Computed values

compound & space group & case & theory & remark & result \\
\hline
hydroxylated (0001) surface of α-Al$_2$O$_3$ with a bridging OH density of 15.3 nm⁻² & - & C atom (in a molecule with no bond to the surface; bonded to H, O and 2 C) of intact adsorbed iPrOH, coverage 0.73 per nm² & PBEsol ΔSCF on r2SCAN+rVV10 geometries & - & binding energy E$_b$ of the carbon 1s level with respect to the vacuum level of the surface without adsorbates (calibrated to one measured line) 291.20 eV \\
diamond cubic Si & #227 & substitutional copper (Cu$_{\mathrm{Si}}$), in its lowest form at each charge & HSE06 & the spin is unsure & defect level E(-1/-2) − E$_v$, hydrostatic strain with ΔV/V₀ = -1.5% 0.979 eV; defect level E(-1/-2) − E$_v$, hydrostatic strain with ΔV/V₀ = +1.5% 0.965 eV; defect level E(-1/-2) − E$_v$ in the most stable orientation, uniaxially stressed along [110] to +1% strain 0.962 eV \\
HfO$_2$ in the centrosymmetric orthorhombic Pbcn structure with yttrium and titanium substituting for 6.25% and 3.12% of the cations, respectively, and charge-balancing vacancies at 1.56% of the oxygen positions & - & stress-free, one quasi-random Hf29Y2TiO63 cell & r2SCAN+rVV10 & - & mean Bader charge on Y atoms 2.26 e; mean Bader charge on Hf atoms 2.73 e; mean Bader charge on Ti atoms 2.30 e; mean Bader charge on O atoms -1.37 e \\
gaseous SrCl & - & name: strontium monochloride & ωB97M-V without VV10//ωB97X-D3(BJ) & - & μ$_{tot}$ 4.56 D \\